| formula | space group | method | mean atomic volume [A^3/atom] |
|---|---|---|---|
| Bi4Ti12N9 | C2/m | r²SCAN | 15.2 |
| Ba<sub>2</sub>MgO<sub>2</sub>F<sub>2</sub> | I4/mmm, no. 139 | r²SCAN | 17.4 |
| TaVN | P4/nmm, no. 129 | r²SCAN | 11.5 |
| ScTi<sub>5</sub>N<sub>4</sub> | C2/m, no. 12 | r²SCAN | 11.8 |
| CaCo<sub>3</sub> | Cmcm, no. 63 | r²SCAN | 16.4 |
| PtZn<sub>2</sub>Al<sub>4</sub> | Cmcm, no. 63 | r²SCAN | 15.5 |
| NbAsO<sub>4</sub> | P2<sub>1</sub>/c, no. 14 | r²SCAN+rVV10 | 13.3 |
| ordered Rb<sub>0.5</sub>Na<sub>0.5</sub>DyO<sub>2</sub> | P6<sub>3</sub>/mmc, no. 194 | PBEsol | 15.2 |
| Cr<sub>31</sub>Rh<sub>5</sub>Al<sub>4</sub> | P4/mmm, no. 123 | r²SCAN | 13.1 |
| Ca<sub>2</sub>SnTe<sub>3</sub> | P-3m1, no. 164 | r²SCAN+rVV10 | 32.2 |
| Li<sub>4</sub>Ir<sub>3</sub>Al<sub>5</sub> | Imm2, no. 44 | r²SCAN | 13.5 |
| Ti<sub>2</sub>Si<sub>3</sub>As | Cmcm, no. 63 | r²SCAN | 15.0 |